Calculated properties

compound; symmetry; system; functional; remark; highest phonon wavenumber at q = 0 (without LO–TO splitting) [cm-1]; measured
Pt5In; P-62m; -; PET-OMat-S (machine-learned potential); without LO-TO splitting; 173; -
TaPd2; I4/mmm; -; r²SCAN; without LO-TO splitting; 218; -
S; Cmcm; at 4 GPa; rVV10; without LO-TO splitting; 710; S (orthorhombic (rhombic), Fddd) at ambient pressure: highest zone-centre phonon = 477 cm⁻¹ (100 K, Raman-active Ag internal mode, Raman scattering)
PbNb2GaSb2; P-4m2; -; HSE06; without LO-TO splitting; 228; -